Simulation summary

Compound; Space group; System; Functional; Remark; Result
vanadium monosulfide (VS); P-6m2, #187; in the unit cell of TiS; r2SCAN meta-GGA; -; "D(E) averaged from about 0.2 eV below to about 0.2 eV above EF 0.913 states/eV per atom; Fermi-surface average of vF 2.975 10⁵ m/s; Drude ħω_p (rms average over x, y and z) 4.087 eV; bare in-plane plasma frequency ωp,ab 3.658 eV; c-axis Drude plasma frequency 4.832 eV; ρ × λ (directional average) 9.972 10⁻¹⁶ Ω m²"
MgTi2Sn; P4/mmm, #123; in the unit cell of MgSc2Sn; DFT (PBEsol); doubtful; "D(E) averaged from about 0.2 eV below to about 0.2 eV above EF 1.353 states/eV per atom; Fermi-surface average of vF 2.279 10⁵ m/s; largest local spin magnetic moment μ_spin 0.000 μB"
Ti5In; P4/mmm, #123; -; DFT-LDA; -; D(E) averaged from about 0.2 eV below to about 0.2 eV above EF 1.331 states/eV per atom
FeSi; Pm-3m; -; optB88-vdW; doubtful; D(E) averaged from about 0.2 eV below to about 0.2 eV above EF 0.308 states/eV per atom
Cu3Zn2Sb; P-3m1, #164; -; DFT (PBEsol); -; "D(E) averaged from about 0.2 eV below to about 0.2 eV above EF 0.315 states/eV per atom; C11 168.9 GPa; C12 88.15 GPa; C13 84.76 GPa; C33 96.78 GPa; C44 -2.43 GPa"
MgCu6In; P-6m2; -; DFT-LDA; -; D(E) averaged from about 0.2 eV below to about 0.2 eV above EF 0.308 states/eV per atom
ScNi2Ga2; I4/mmm, #139; -; DFT (PBEsol); -; D(E) averaged from about 0.2 eV below to about 0.2 eV above EF 0.684 states/eV per atom
PbSiC; Cm, #8; -; r2SCAN+SOC; -; D(E) averaged from about 0.2 eV below to about 0.2 eV above EF 0.317 states/eV per atom
Pt3Li2; P-3m1; -; r2SCAN+SOC; -; D(E) averaged from about 0.2 eV below to about 0.2 eV above EF 0.356 states/eV per atom
NbAu2; P6/mmm, #191; -; r2SCAN meta-GGA; -; "D(E) averaged from about 0.2 eV below to about 0.2 eV above EF 0.287 states/eV per atom; Fermi-surface average of vF 6.587 10⁵ m/s"
NiCo2Sn2; P3m1, #156; -; DFT-LDA; -; D(E) averaged from about 0.2 eV below to about 0.2 eV above EF 0.925 states/eV per atom
NbAuAl2; P4/mmm, #123; in the unit cell of NbRhAl2; revTPSS; -; "D(E) averaged from about 0.2 eV below to about 0.2 eV above EF 0.355 states/eV per atom; Fermi-surface average of vF 5.714 10⁵ m/s"
W2TiC3; I4/mmm, #139; -; vdW-DF2; -; D(E) averaged from about 0.2 eV below to about 0.2 eV above EF 0.450 states/eV per atom
Ti4WNi3; P4/mmm, #123; -; r2SCAN meta-GGA; -; D(E) averaged from about 0.2 eV below to about 0.2 eV above EF 1.184 states/eV per atom
MgRh3In2; P-3m1, #164; -; DFT (PBEsol); -; "D(E) averaged from about 0.2 eV below to about 0.2 eV above EF 0.248 states/eV per atom; Voigt–Reuss–Hill shear modulus 78.79 GPa; isotropic Young's modulus in the Voigt–Reuss–Hill (VRH) scheme 203.5 GPa; C11 278.4 GPa; C12 110.4 GPa; C13 97.26 GPa"
Ta2MoSe4Te2; P3m1, #156; -1.2% axial strain in the [11-20] direction; HISS; -; D(E) averaged from about 0.2 eV below to about 0.2 eV above EF 0.533 states/eV per atom
Ca2CuN2; I4/mmm, #139; -; PBEsol+SOC; -; D(E) averaged from about 0.2 eV below to about 0.2 eV above EF 0.679 states/eV per atom
PtCu3; Pm-3m, #221; +1% axial strain in the [110] direction; r2SCAN+rVV10; -; "D(E) averaged from about 0.2 eV below to about 0.2 eV above EF 0.445 states/eV per atom; Fermi-surface average of vF 5.971 10⁵ m/s"
In5N3Sb2; R-3m; -; r2SCAN meta-GGA; -; D(E) averaged from about 0.2 eV below to about 0.2 eV above EF 0.284 states/eV per atom
ZrVSn; P4/nmm; -; revTPSS; -; D(E) averaged from about 0.2 eV below to about 0.2 eV above EF 0.541 states/eV per atom
TaW2Nb; F-43m; -; LAK; -; D(E) averaged from about 0.2 eV below to about 0.2 eV above EF 0.768 states/eV per atom
HfCuSi2; P4/nmm; -; HSE06 hybrid DFT; -; D(E) averaged from about 0.2 eV below to about 0.2 eV above EF 0.316 states/eV per atom
Sr2Rh; Fm-3m, #225; -; HSE06 hybrid DFT; doubtful: the average over energy may be far from the value at the Fermi level itself, and can even change the other way; D(E) averaged from about 0.2 eV below to about 0.2 eV above EF 0.804 states/eV per atom
Ga2SbB2P5; Cm, #8; in the unit cell of Ga2AlB2P5; DFT-LDA; -; D(E) averaged from about 0.2 eV below to about 0.2 eV above EF 0.239 states/eV per atom
PdSn2; Fm-3m; -; HSEsol; -; "D(E) averaged from about 0.2 eV below to about 0.2 eV above EF 0.289 states/eV per atom; Fermi-surface average of vF 12.15 10⁵ m/s"
BaZn3Ga; I4mm, #107; -; WC; -; D(E) averaged from about 0.2 eV below to about 0.2 eV above EF 0.558 states/eV per atom
AgPt2Ga; I4/mmm, #139; -; HISS; -; "D(E) averaged from about 0.2 eV below to about 0.2 eV above EF 0.200 states/eV per atom; Fermi-surface average of vF 12.84 10⁵ m/s"
Ag5In; P-62m; -; optB88-vdW; -; D(E) averaged from about 0.2 eV below to about 0.2 eV above EF 0.281 states/eV per atom
zirconium ditelluride (ZrTe2); R-3m, #166; (0001) biaxial strain, ε = -1%; HSE06+D3(BJ); -; "D(E) averaged from about 0.2 eV below to about 0.2 eV above EF 0.222 states/eV per atom; Fermi-surface average of vF 6.248 10⁵ m/s; elastic strain energy 1.755 meV per atom; avg. in-plane stress (+ = tension) -0.818 GPa"
TiHfAu; P4/nmm, #129; -; SCAN; -; D(E) averaged from about 0.2 eV below to about 0.2 eV above EF 1.006 states/eV per atom
La2Ni3Ge; P-6m2, #187; (0001) biaxial strain, ε = +0.5%; HSE06 hybrid DFT; -; "D(E) averaged from about 0.2 eV below to about 0.2 eV above EF 0.431 states/eV per atom; elastic strain energy 0.736 meV per atom; avg. in-plane stress (+ = tension) 0.946 GPa"
ordered Hf0.5Ti0.5C; Pmmn, #59; in the unit cell of HfZrC2; r2SCAN meta-GGA; -; D(E) averaged from about 0.2 eV below to about 0.2 eV above EF 0.136 states/eV per atom